Computed values

rock-salt HgSe in Fm-3m | mBEEF | density of states within about 0.4 eV of the Fermi energy: 0.451 states/eV per atom
V4Ni in Fmmm | DFT (PBEsol) | density of states within about 0.4 eV of the Fermi energy: 1.284 states/eV per atom | frequency of the highest optical mode at Γ in the computed cell: 304.2 cm^-1
hcp Cd in P63/mmc | MS0 | density of states within about 0.4 eV of the Fermi energy: 0.214 states/eV per atom
CoNiMn2 in P4/mmm | hybrid DFT (HSE06) | density of states within about 0.4 eV of the Fermi energy: 0.521 states/eV per atom | near-EF spin polarization: -62.61 % | largest local magnetic moment (spin contribution): 3.738 Bohr magnetons | mixing energy relative to NiMn and CoMn in the Pm-3m structure: -18.42 meV atom⁻¹
Ir2ZnZr in I4/mmm | r²SCAN+SOC | density of states within about 0.4 eV of the Fermi energy: 0.204 states/eV per atom
LaNi2AsN in Cmcm | DFT (PBEsol) | density of states within about 0.4 eV of the Fermi energy: 0.691 states/eV per atom
SrIrGe3 in Fmm2 | optB86b-vdW | density of states within about 0.4 eV of the Fermi energy: 0.378 states/eV per atom
ScMnGe in P-62m | DFT (r2SCAN) | density of states within about 0.4 eV of the Fermi energy: 0.641 states/eV per atom | near-EF spin polarization: -33.77 % | largest local magnetic moment (spin contribution): 3.787 Bohr magnetons
BaAg2Sn2 in Fmmm | DFT (PBEsol) | density of states within about 0.4 eV of the Fermi energy: 0.388 states/eV per atom
aluminum monoselenide (AlSe) in Fm-3m | hybrid DFT (HSE06) | density of states within about 0.4 eV of the Fermi energy: 0.345 states/eV per atom | frequency of the highest optical mode at Γ in the computed cell: 156.0 cm^-1
FeMn3PtNi4 in Imm2 | BEEF-vdW (remark: not the ground state) | density of states within about 0.4 eV of the Fermi energy: 1.117 states/eV per atom | near-EF spin polarization: 8.31 % | largest local magnetic moment (spin contribution): 3.301 Bohr magnetons
Ti6Nb2MoNi3 in Cmmm | DFT (PBEsol) (remark: doubtful: it relaxed to a cell whose proportions differ from the given one's by over 8%) | density of states within about 0.4 eV of the Fermi energy: 1.059 states/eV per atom | Hill-averaged shear modulus GH: 51.55 GPa | E_VRH: 139.8 GPa | frequency of the highest optical mode at Γ in the computed cell: 283.9 cm^-1 | mixing energy relative to Ti2NbNi and Ti2MoNi in the P4/mmm structure: 7.775 meV atom⁻¹ | ν_VRH: 0.356
BaSr2Ca3 in P4/mmm | optB88-vdW | density of states within about 0.4 eV of the Fermi energy: 1.316 states/eV per atom
TaMo3Se7Te in P3m1, under 1.5 GPa | rSCAN | density of states within about 0.4 eV of the Fermi energy: 0.219 states/eV per atom
Hf2AlN in C2/m | DFT (PBEsol) | density of states within about 0.4 eV of the Fermi energy: 0.351 states/eV per atom
ReMo2S5Te in Cm | rVV10 | density of states within about 0.4 eV of the Fermi energy: 0.525 states/eV per atom | Hill-averaged shear modulus GH: 27.13 GPa | E_VRH: 68.77 GPa | frequency of the highest optical mode at Γ in the computed cell: 384.3 cm^-1 | ν_VRH: 0.267
Pt10GaSn in P-1 | DFT (r2SCAN) | density of states within about 0.4 eV of the Fermi energy: 0.798 states/eV per atom | frequency of the highest optical mode at Γ in the computed cell: 185.7 cm^-1 | mixing energy relative to Pt5Sn and Pt5Ga in the C2/m structure: 4.165 meV atom⁻¹
Ti2FeCoAl8 in I4/mmm | AM05 | density of states within about 0.4 eV of the Fermi energy: 0.486 states/eV per atom | near-EF spin polarization: 7.19 % | largest local magnetic moment (spin contribution): 0.699 Bohr magnetons
Ti5VC3N3 in P3m1 | SG4 | density of states within about 0.4 eV of the Fermi energy: 0.358 states/eV per atom
Mg4Au4GaSn3 in P-43m, using the Mg4Au4Al3Ga cell parameters | r²SCAN+rVV10 | density of states within about 0.4 eV of the Fermi energy: 0.299 states/eV per atom
VTa3Nb2C6 in P3m1, using the HfTa3Nb2C6 cell parameters | hybrid DFT (HSE06) | density of states within about 0.4 eV of the Fermi energy: 0.314 states/eV per atom
Pd3Au2Sn in P2/m | r²SCAN+SOC | density of states within about 0.4 eV of the Fermi energy: 0.311 states/eV per atom
Hf2ZrGa3Al6 in Fmmm | DFT (PBEsol) | density of states within about 0.4 eV of the Fermi energy: 0.314 states/eV per atom | Hill-averaged shear modulus GH: 87.65 GPa | E_VRH: 208.9 GPa | frequency of the highest optical mode at Γ in the computed cell: 339.1 cm^-1 | mixing energy relative to HfGaAl2 and ZrGaAl2 in the I4/mmm structure: -0.010 meV atom⁻¹ | ν_VRH: 0.192
Pd2In in P-1 | SCAN+rVV10 | density of states within about 0.4 eV of the Fermi energy: 0.315 states/eV per atom